crystal; symmetry; method; mean interatomic distance between calcium and its 3 nearest neighbouring atoms [angstrom]
CaHOAt; C2/m; DFT-HSE06; 2.334